We ran r²SCAN+rVV10//rev-vdW-DF2 on the reaction Rh(acac)(cod)* → Rh(cod)* + acac* on Rh(111) precovered with 3.8 NH per nm² (1.57 nm² cell, acac: acetylacetonate, cod: 1,5-cyclooctadiene) (remark: the same calculation in rev-vdW-DF2 missed its lab check on clean surfaces' barriers; DFT didn't follow the whole path; the slab's lower magnetic state isn't used) and found that its activation energy from the adsorbed reactant is 0.42 eV.

We ran DLPNO-CCSD(T)/CBS//B3LYP-D4 plus ωB97M-V/SMD solvation on the aqueous cleavage of the B-F bond of [B(OH)3-F]⁻ by water (helped by HF) (3 further explicit waters, etchant at 1 mol/L, dissociative path) (remark: this method missed its lab check) and found that its activation free energy at 25 °C (largest rise from the reactants or any earlier minimum) is 43.2 kJ/mol and its log10 of the per-bond transition state theory rate in s⁻¹ at 25 °C in 1 M etchant is 5.2.

When a freestanding (001) thin film (t = 1.77 nm) of NbAs (#109) (12 atomic layers, unlike faces with the top one Nb-terminated, with 8.3 N atoms/nm² adsorbed in an ordered layer on the top face) is calculated with r2SCAN meta-GGA, the DOS at EF per conductor atom is 0.338 states/(eV atom).

We ran HSE06 hybrid DFT on interstitial As in HfZrO4 (Cmmm) (with the pure elements as reservoirs) (remark: a lower state may be missing; the guest may have taken a host atom's site; not checked against measurements) and found that its formation energy (EF = Eg/2) is 3.27 eV, its stable charge state q at midgap EF is 3 e and its defect formation energy of the +3 charge state for EF at the valence band edge is -4.71 eV.

When the reaction O-H* + MoCl5 → O-MoCl4* + HCl at a full inhibitor layer of 2,2,6,6-tetramethyl-3,5-heptanedione (enol) (bound by Hthd + OH* → C11H19O2* + H2O; 1.4 per nm²) on a-SiO2 (4.1 OH/nm²) (1.45 nm² cell) is calculated with optB88-vdW//r²SCAN+rVV10 (remark: not checked against measurements; one patch of a glass that a learned potential made; the reference layer relaxed to a lower form; the slab has a lower form), the transition-state energy referenced to the reactants at infinite separation is 0.30 eV, the activation energy Ea referenced to the adsorbed state is 1.17 eV, the ETS(inhibited) − ETS(uninhibited), each at its best site is 0.92 eV, the final-state energy with products adsorbed, relative to reactants at infinite separation is 0.21 eV and the reaction energy between isolated reactants and isolated products is 0.35 eV.

When the Si interstitial (Si(i)) in t-ZrO2 is calculated with HSE06 hybrid DFT (remark: a further charge may be stable; a lower state may be missing; this method missed its lab check), the max. stable charge state q is 4 e.

We ran r²SCAN+rVV10//rev-vdW-DF2 on the reaction CuO(Me-amd)* → CuO* + Me-amd* on Cu(111) (Me-amd: N,N'-dimethylacetamidinate) (remark: the same calculation in rev-vdW-DF2 missed its lab check) and found that its activation energy from the adsorbed reactant is 0.86 eV.

When the aqueous cleavage of the Ge-H bond of Ge(SiH3)2(OH)-H (a cluster model of SiGe) by OH⁻ (3 further explicit waters, etchant at 1 mol/L, associative path) is calculated with r²SCAN-D4/SMD//B3LYP-D4 (remark: this method missed its lab check; the change with temperature is unreliable; rough, as its top isn't a saddle; ωB97M-V's barriers for Ge and SiGe are far above those from measured etch rates), the log10 of the per-bond transition state theory rate in s⁻¹ at 80 °C in 1 M etchant is -2.6.

We ran transition-state theory on rev-vdW-DF2//r²SCAN+rVV10 on the reaction [C2H5S]* + HfCl4 → Cl* + [C2H5S]HfCl3 at a full inhibitor layer of ethanethiol (bound by EtSH → C2H5S* + ½ H2; 6.3 per nm²) on clean Ru(0001) surface (1.57 nm² cell, gas at 10 Pa) (remark: not checked against measurements; from a constrained structure, not a true saddle; with estimated vibrations) and found that its base-10 logarithm of the per-site net rate in s⁻¹ at 150 °C, assuming no competing reactions is -20.1, its base-10 logarithm of the per-site net rate in s⁻¹ at 250 °C, assuming no competing reactions is -16.4 and its base-10 logarithm of the per-site net rate in s⁻¹ at 350 °C, assuming no competing reactions is -13.8.

When interstitial Cl in Si2CN4 (Aea2) is calculated with r2SCAN meta-GGA (remark: the spin is unsure; a lower state may be missing), the N_unpaired (q = +1) is 0.0, the N_unpaired (q = 0) is 1, the N_unpaired (q = -1) is 0.0 and the Cl local moment for q = 0 (PAW sphere) is 0.48 μB.

When a shorted capacitor of wurtzite AlN (0001) between Mo(110) electrodes (6 cation planes thick, bcc Mo strained to fit the film, abrupt single-domain model) is calculated with r²SCAN+rVV10 (remark: not checked against measurements), the lowest eigenvalue of the in-plane strain tensor of the electrode matched to the film (tension positive) is -1.3 % and the higher principal misfit strain in the electrode fitted to the film (+ tensile, − compressive) is 0.8 %.

When an inhibitor layer of butanal (bound by butanal → C4H7O* + ½ H2) on clean W(110) surface (1.48 nm² cell) is calculated with optB88-vdW//r²SCAN+rVV10 (remark: r2SCAN+rVV10 missed its lab check on layers' densities and losses), the reaction energy per added molecule from 4 to 4.7 per nm² is -0.21 eV.

We ran ωB97M-V//r²SCAN+rVV10 on SiH2I2 adsorbed on bare α-Al2O3(0001) (coverage 0.73 per nm², reacted: split into SiH (on O), H (on Al) and 2 × I (on Al), 1 Si-H and 2 I-Si bonds opened) (remark: not checked against measurements; other products may be lower) and found that its adsorption energy of the reacted state relative to the gas-phase molecule (negative if exothermic) is -5.44 eV.

When an adlayer of (CH3)3CN on Al-terminated Al3Ta(110) (1.86 nm² cell) is calculated with optB88-vdW//rev-vdW-DF2 (remark: not checked against measurements; the surface itself rearranges; at best metastable in rev-vdW-DF2; lies above a mixture of thinner and denser layers in rev-vdW-DF2; may be far too high, as forms that rebuild the surface were set aside), the average formation energy ΔE_form per adsorbed species at 4.8 adsorbates/nm², with gaseous CH4, NH3 and H2 as references is 3.10 eV.

We ran LAK on r²SCAN geometries on a Zn atom (bonded to 4 O; 3.01 Å from the defect) at interstitial H (charge -1; as a hydroxyl; nearest metals Zn at 2.4 Å, Zn at 2.4 Å, Zn at 2.6 Å, Zn at 2.8 Å and Zn at 2.9 Å) in amorphous In-Zn oxide (In:Zn = 1:5) (remark: such values missed their lab check; a learned potential made the glass; it may ionize in a larger cell; metals trap two of the electrons, and in HSE06 such forms are almost never as stable as charge +1; includes a lasting rearrangement of the glass) and found that its ⁶⁷Zn quadrupolar coupling constant C_Q is 8.8 MHz.

When the vacancy-mediated jump of one Hf solute atom into an adjacent vacant Al site in Al (#225) (2.83 Å jump with fractional vector 0, 0.5, 0.5) is calculated with PBEsol + a wind-force scattering model (remark: the same calculation in r2SCAN missed its lab check), the electromigration wind-force coefficient K, Z*_wind × ρ, with j parallel to the jump vector (negative = force in the direction of electron flow) is -656 μΩ-cm.

We ran RPBE on diffusion of interstitial Al along the Σ3(111)[1-10] symmetric tilt grain boundary of NiAl with the CsCl structure (remark: not checked against measurements; the defect's lowest form includes an antisite, and might come apart) and found that its migration barrier along [1-10] is 1.29 eV, its migration barrier along [11-2] is 1.29 eV, its lowest-direction migration energy relative to bulk is 1.00 eV and its migration barrier in the easiest direction minus the bulk's, plus the segregation energy is -2.82 eV.

We ran transition-state theory on optB88-vdW//r²SCAN+rVV10 on the reaction N-[C3H7Cl2Si]* + Ru(EtCp)2 → N-Ru(EtCp)* + [C3H7Cl2Si]EtCp (Ru(EtCp)2 = bis(ethylcyclopentadienyl)ruthenium) at a full inhibitor layer of trichloro(propyl)silane (bound by Si(nPr)Cl3 + H* → SiC3H7Cl2* + HCl; 2.6 per nm²) on amorphous Si3N4 with 4.3 NH2 and 4.3 NH per 100 Å² of surface (1.16 nm² cell, gas at 10 Pa) (remark: not checked against measurements; from a constrained structure, not a true saddle; its edge-sharing tetrahedra may be unusually reactive; one patch of a glass that a learned potential made; the final products' energy is unknown; the slab has a lower form; with estimated vibrations) and found that its base-10 logarithm of the per-site net rate in s⁻¹ at 150 °C, assuming no competing reactions is -61.5, its base-10 logarithm of the per-site net rate in s⁻¹ at 250 °C, assuming no competing reactions is -50.0 and its base-10 logarithm of the per-site net rate in s⁻¹ at 350 °C, assuming no competing reactions is -42.2.

When the reaction CH3* → CH3(g) (desorption of a radical) at a surface As adatom on otherwise clean GaAs(111)B-2×2 (a neighbouring As bears nothing, 1.66 nm² cell) is calculated with r²SCAN+rVV10 (remark: not checked against measurements), the energy cost of desorption is 0.83 eV.

We ran DFT (PBEsol) on the band of the Mo-Cl stretch of Cl bonded to Mo (mixed with the skeletal bend at Mo bonded to Cl, two O and Si; one mode per cell) at the reacting site after the step Si-H* + MoO2Cl2 → Si-MoO2Cl* + HCl on Si(111), with one H on each top Si atom (1.2 nm² cell) (remark: not checked against measurements; the product may have lower forms; rough, from few k-points) and found that its total in-plane IR intensity per cell (both components added) is 57 km/mol.

When an O atom (bonded to 1 In, 1 Ga and 2 Zn; to 2 In and 1 Zn without the defect; 2.60 Å from the defect) at interstitial H (charge -1; as a hydroxyl; nearest metals Ga at 2.4 Å, Ga at 2.5 Å, Zn at 2.5 Å, Ga at 2.6 Å and In at 2.7 Å) in a-InGaZnO4 obtained at a quenching rate of 3 K ps⁻¹ is calculated with HSE06 on r²SCAN geometries (remark: such values missed their lab check; a learned potential made the glass; metals trap two of the electrons, and in HSE06 such forms are almost never as stable as charge +1; includes a lasting rearrangement of the glass; the sign means little, as η is near 1), the ¹⁷O quadrupolar coupling constant C_Q is -2.97 MHz.

We ran PBEsol ΔSCF on r²SCAN+rVV10 geometries on a C atom (bonded to O and 2 C) of intact adsorbed hexafluoroacetylacetone (enol) on Ir(111)-(2×2) with 0.25 ML of O in fcc sites (coverage 0.98 per nm²) (remark: not checked against measurements; a bond of the surface opens) and found that its core-level C 1s binding-energy shift (relative to C bonded to O and 2 C in gaseous Hhfac, 1.23, 1.43 and 1.54 Å from its heavy neighbours, after adding the adsorbate-free surface's work function) is -3.15 eV.

We ran ωB97M(2)//PBE0-D3(BJ) on the gas-phase reaction ZnH(iBu) → ZnH + iBu (remark: the same calculation in ωB97M-V missed its lab check) and found that its bond dissociation enthalpy (BDE) at 298 K is 299.3 kJ/mol.

When the reaction SiH2Cl2(g) + H* → SiH2Cl* + HCl(g) (exchange with a surface group; the two bonds swap partners) at a surface C atom on 4H-SiC(000-1):H surface (0.98 nm² cell) is calculated with HSE06-D3(BJ)//r²SCAN+rVV10 (remark: not checked against measurements), the reactant adsorption energy (negative if bound) is -0.42 eV, the reaction energy with reactants and products at infinite separation is 0.28 eV, the ΔE (separated reactants → adsorbed products, before desorption) is -0.03 eV and the energy change on desorption of the product molecule (adsorbed → gas) is 0.32 eV.